Simulation summary

Q: What does HSE03 give for a (010) film of TiVO4 (about 8 Å thick ({100} on the underlying tetragonal axes))?
A: The magnetic moment is 0.17 Bohr magnetons per atom.

Q: What does TASK give for Ho2O3 (P-3m1, trigonal) (remark: not the ground state)?
A: The magnetic moment is 1.60 Bohr magnetons per atom.